First-principles data

Compound	Space group	Case	Functional	a_iso(¹⁷O) [MHz]	Electron–nuclear dipolar coupling constant T for ¹⁷O (A∥ = A_iso + 2T) [MHz]	CQ(¹⁷O) [MHz]	EFG asymmetry parameter η	Voronoi spin population of the atom [electrons]	p-projected spin magnetization within the atom's PAW sphere [electrons]
magnesium oxide (MgO)	#225	Ti_Mg–V_O pair, charge +1, spin 1/2, about C2v symmetry, nucleus: O with 1 Ti at 2.10 Å and 5 Mg at 2.11 to 2.13 Å, 2.1 Å from the atom with the most spin, mean of 2 alike	HSE	-1.71	-5.40	0.79	0.81	0.037	0.016